Simulation summary

## trigonal Al₂CS (space group P3m1)
PBEsol results
hole effective mass (harmonic mean over directions): 0.525 m0
arithmetic mean of the Voigt and Reuss shear moduli: 59.12 GPa
Young's modulus E in the Hill approximation: 147.3 GPa
single-crystal elastic constant C11: 221.8 GPa
single-crystal elastic constant C12: 69.77 GPa

## trigonal GaAl₂PAs₂ (space group P3m1), at 1.5 GPa
PBEsol results
low-frequency dielectric constant: 12.0